First-principles data

| crystal | space group | case | method | remark | result |
|---|---|---|---|---|---|
| bare rutile GeO₂(110) | - | ordered monolayer of the thiol C10H5F17S (R-SH → RS* + H*, R = 1H,1H,2H,2H-perfluorodecyl, H* on a surface anion), packing density 3.74 molecules/nm², 2 per supercell | rev-vdW-DF2 | this kind of calculation missed its lab check; sensitive to the slab's thickness; such changes were mostly too negative | coating-induced work function change Δφ from the vacuum level shift under flat-band conditions -0.48 eV |
| bare C54-TiSi2(001) | - | Cl atom (in CH3Cl2Si; bonded to Si, and to Ti of the surface; one of 2 alike) of reacted SiMeCl3 (split into CH3Cl2Si (on Si and Ti) and Cl (on Ti)), coverage 0.64 per nm² | r2SCAN on r2SCAN+rVV10 geometries | the thin slab distorts; the surface is metastable, as it has a lower form; other products may be lower | Bader charge on Cl in the ground state -0.77 e; Cl Bader charge (core-hole state, incl. hole charge) -0.11 e; increase in the adsorbate's Bader electron population with the core hole (an overestimate of the charge transfer) 0.51 |
| hexagonal La₂O₃ | P3̄m1 | vacancy-fluorine pair (Va_O–F_O), charge-state-specific ground-state geometry | HSE06 | the spin is unsure; the supercell may bias an open shell's anisotropy; not checked against measurements | strain derivative of the defect formation energy, dE_f/dε, for biaxial tension in the (001) plane, q = -2, E_F at the VBM -186 meV/%; dE_f/dε for uniaxial stress ∥ [100] (ε > 0 in tension, q = -2, E_F = E_VBM, min. over orientations) -39 meV/%; strain coefficient of the formation energy (tension positive) for uniaxial loading along [100] with free lateral relaxation, most positive over orientations, charge -2, Fermi level at E_V -17 meV/% |
| gas-phase oxidative addition of GeH₄ to Pt(CH₃)₂(CO)₂ to form PtH(GeH₃)(CH₃)₂(CO)₂ | - | - | transition-state theory with Eckart tunneling on r2SCAN-D4//ωB97X-D3(BJ) | the same calculation in ωB97M-V missed its lab check on rates; may be far slower at low pressure | log₁₀ of the rate coefficient in cm³ molecule⁻¹ s⁻¹ at 100 °C in the high-pressure limit -25.3; log₁₀ of the rate coefficient in cm³ molecule⁻¹ s⁻¹ at 200 °C in the high-pressure limit -22.8; log₁₀ of the rate coefficient in cm³ molecule⁻¹ s⁻¹ at 300 °C in the high-pressure limit -21.2; log₁₀ of the rate coefficient in cm³ molecule⁻¹ s⁻¹ at 400 °C in the high-pressure limit -20.0 |
| zircon-type HfSiO₄ | - | nickel-for-hafnium substitution (Ni_Hf), charge -1, spin 3/2, about Cs symmetry, nucleus: O with 1 Si at 1.63 Å, 1 Ni at 2.10 Å and 1 Hf at 2.21 Å, 2.1 Å from the atom with the most spin, mean of 2 alike | HSE06 | - | ¹⁷O A-tensor eigenvalue of smallest magnitude -22.5 MHz; intermediate-magnitude principal value of the ¹⁷O hyperfine tensor -22.7 MHz; largest-magnitude principal value of the ¹⁷O hyperfine tensor -38.7 MHz; core-polarisation term of the isotropic ¹⁷O HFCC 3.68 MHz |
| GaN(0001), with OH on three in four of the top Ga atoms and H2O on the rest, after adsorbing 7.6 HCl per nm² | - | reaction HCl(g) → HCl(surface, split or whole), 1.05 nm² cell | rev-vdW-DF2//r2SCAN+rVV10 | not checked against measurements; a rebuilt layer, which a real surface needn't reach; the polar slab has an unscreened field; the starting surface has a lower form | avg. reaction energy, zero to current coverage -1.19 eV; average reaction energy from 5.7 per nm² to this coverage -0.91 eV |
| the reaction Ru(dmpd)2(g) + H2(g) → Ru(s) + 2 Hdmpd(g) | - | Hdmpd: 2,4-dimethyl-1,3-pentadiene, dmpd: 2,4-dimethylpentadienyl | r2SCAN+rVV10//rev-vdW-DF2 | this method missed its lab check, putting depositions too far uphill | reaction energy (electronic) -1.20 eV; thermodynamic driving force as ΔG of reaction at 200 °C, each gas at 1 bar -1.61 eV; thermodynamic driving force as ΔG of reaction at 300 °C, each gas at 1 bar -1.74 eV; thermodynamic driving force as ΔG of reaction at 400 °C, each gas at 1 bar -1.85 eV |
| 2H-phase WSe₂ (P63/mmc) with 6.25% substitution of Sb for Se (dopant density 2.0×10²¹ cm⁻³) | - | non-SOC calculation, bulk layered phase, ordered array of charge-neutral dopants, undoped lattice constants from r2SCAN+rVV10 | TASK on r2SCAN+rVV10 geometries | the same calculation in HSE06 missed its lab check | Drude effective mass for an equal density of holes in the rigid bands of the undoped host 0.867 m0; unscreened Drude plasma frequency of the pure host with equivalent rigid-band hole doping 1.79 eV |